* PdAu4 (R-3m, rhombohedral): r²SCAN G 27 GPa, Young's modulus 75 GPa
* ZrNi4Pd (F-43m, cubic): r²SCAN magnetization M 0.21 μ_B/atom
* Ho3CO2(131) (C2/c, monoclinic): r²SCAN vacuum work function 2.35 eV
* CrGa4 (Im-3m): r²SCAN magnetization M 0.00 μ_B/atom